Computed values

Task: estimate the HSE06 result for a (010)-oriented surface of CdK<sub>2</sub>O<sub>2</sub> (Pbcn) (12.3 Å film).
Answer: γ<sub>surf</sub> 0.6 J/m²

Task: estimate the PBEsol result for MgPt<sub>2</sub>W (P4/mmm).
Answer: density of electronic states g(E) within roughly 0.4 eV on either side of the Fermi level 0.496 states/eV per atom

Task: estimate the PBEsol result for AsCSb<sub>2</sub>Zr<sub>4</sub> (P-3m1).
Answer: cell volume per atom 19 Å³/atom

Task: estimate the PBEsol result for a (010)-oriented surface of Bi<sub>2</sub>FInO<sub>4</sub> (C2/m) (8.5 Å film).
Answer: electron affinity (EA) 4.0 eV